{"formula": "KF (potassium fluoride)", "sg": "P63/mmc", "xc": "DFT-PBEsol", "lowest zone-center optical phonon frequency (negative if imaginary) [cm-1]": 91.37}
{"formula": "F6MoSr", "sg": "I4/m", "case": "uniaxial strain ∥ [110]: +1%", "xc": "DFT-PBEsol", "remark": "without LO-TO splitting", "highest phonon wavenumber at q = 0 (without LO–TO splitting) [cm-1]": 628}